Computed values

DD-r2SCAN run on monoclinic HfO₂ in P2₁/c, no. 14, Ag at an interstitial site, ground-state structure at each charge state q (remark: the supercell may bias an open shell's anisotropy; not checked against measurements) finished: slope of the formation energy with tensile biaxial strain in the (001) plane (charge +2, Fermi level at the valence band top) = -175 meV/%, slope of the formation energy with tensile strain under uniaxial stress along [100] (charge +2, Fermi level at the valence band top) = -39 meV/%
DFT-r2SCAN run on InGaZnO4 in P2/m, N on O's site next to N on O's site, with its cations ordered, in its lowest form at each charge (remark: the supercell may bias an open shell's anisotropy; not checked against measurements) finished: slope of the formation energy with tensile biaxial strain in the (001) plane (charge -1, Fermi level at the valence band top) = -67 meV/%, slope of the formation energy with tensile strain under uniaxial stress along [100] (charge -1, Fermi level at the valence band top) = -10 meV/%
DFT-HSE06 run on α-Al₂O₃, Al-site Cd, ground-state structure at each charge state q (remark: the supercell may bias an open shell's anisotropy; not checked against measurements) finished: slope of the formation energy with tensile biaxial strain in the (001) plane (charge 0) = -306 meV/%, slope of the formation energy with tensile strain under uniaxial stress along [100] (charge 0, minimum over orientations) = -125 meV/%, slope of the formation energy with tensile strain under uniaxial stress along [100] (charge 0, maximum over orientations) = -84 meV/%